Simulation summary

Q: What does r²SCAN give for Ni3Pd2Co2 (space group Imm2)?
A: The magnetic moment per atom is 1.0 Bohr magnetons per atom.

Q: What does r²SCAN give for Ni3Ta (space group Pmmn) (-1.5% biaxial strain in (001), no Poisson relaxation)?
A: The mean NN distance is 2.481 Å, the minimum first-shell distance around Ta is 2.498 Å and the maximum first-shell Ta–neighbour separation r_max is 2.603 Å.

Q: What does GAM give for ordered Sn0.2Ge0.8Se (space group C2/m) (under uniaxial strain of -0.5% in the [100] direction)?
A: The calculated min. direct gap is 0.316 eV.

Q: What does GGA-PBEsol give for ZrTi2V (space group P4/mmm)?
A: The volume is 17 Å³/atom.

Q: What does HISS+SOC give for PdRbCsC2 (space group P3m1)?
A: The calculated min. direct gap is 2.859 eV.

Q: What does AM05 give for Ca2Rh (space group I4/mcm) (remark: doubtful: it includes the strain energy of another functional's geometry)?
A: The energy relative to the Fm-3m phase is -133.6 meV atom⁻¹.

Q: What does GGA-PBEsol give for rutile SnO2 (space group P42/mnm) (+1.5% biaxial strain in the (100) plane)?
A: The hole effective mass (harmonic mean over directions) is 1.622 mₑ, the strain energy is 4.360 meV atom⁻¹ and the mean in-plane normal stress in the tension-positive convention is 3.809 GPa.

Task: estimate the r²SCAN result for ZnTiLa2As2O2 (space group P-4m2) (under uniaxial strain of +0.75% in the [100] direction).
Answer: volume 19 Å³/atom

Task: estimate the GGA-PBEsol result for ordered GeHgS1.5Te0.5 (space group Cm).
Answer: average distance from the Hg site to its 6 nearest neighbors 2.881 Å

Task: estimate the OFR2 result for CdAu2GeSe2Te2 (space group Fmm2) (remark: doubtful: it includes the strain energy of another functional's geometry).
Answer: heat of formation -0.1 eV per atom

Q: What does MACE-MPA-0 (machine-learned potential) give for ordered CaMg0.5Hg0.5Sb2 (space group I-4m2)?
A: The heat of formation is -0.5 eV per atom.

Q: What does r²SCAN give for ordered Hf0.5Zr0.25Ti0.25N (space group C2/m) (+3% biaxial strain in (100), no Poisson relaxation)?
A: The mean NN distance is 2.240 Å, the minimum first-shell distance around Ti is 2.287 Å and the maximum first-shell Ti–neighbour separation r_max is 2.296 Å.